Calculations on [Ni(HO2)(H2O)5]²⁺(aq) (octahedral, quartet, ligand bound by 1 O, protonated at O; ligand, in any protonation state: peroxide) with ωB97M-V/SMD//B3LYP-D4 with no outer waters (remark: a ligand is largely a radical, so the oxidation state is only formal) yield a Wiberg bond order between nickel and the coordinating oxygen of the ligand of 0.18, a smallest Wiberg bond order among the Ni–OH2 bonds of 0.15 and a largest Ni–O(water) Wiberg bond index of 0.18.